Ni5OF8 [No. 71] by r2SCAN+U => cell volume per atom 11.3 Å³ per atom
Ag5Bi4Se4S5 [No. 139] by r2SCAN+rVV10 => cell volume per atom 22.6 Å³ per atom
LiSrAlN2 [No. 10] by HSEsol => cell volume per atom 12.3 Å³ per atom
KYCdTe3 [No. 63] by HSE06 => cell volume per atom 35.4 Å³ per atom